RbLi2BrCl2 (Immm, #71), [010] axis strained uniaxially by -0.8% / DFT-LDA / energy relative to the unstrained cell 0.172 meV/atom / uniaxial stress, positive in tension -0.271 GPa
Hg4Zn4SeSTe6 (P1, #1), under biaxial strain of +3.6% in the (001) plane / DFT (PBEsol) / energy relative to the unstrained cell 17.86 meV/atom / mean in-plane stress, positive in tension 2.707 GPa